Calculated properties

Calculations on V_O–H complex near the a-HfO2/a-In2O3 interface (a-In2O3 side of interface 1, d = 0.6 Å) with HISS (remark: one site in one model; one charge is only metastable; the glass itself may hold the carrier; the passivant doesn't stay bonded at the defect; includes a wider rearrangement of the stack; the same calculation in HSE06 missed its lab check) yield a Fermi level above the amorphous In2O3 VBM at which charge states +3 and +1 have equal formation energy of 3.19 eV.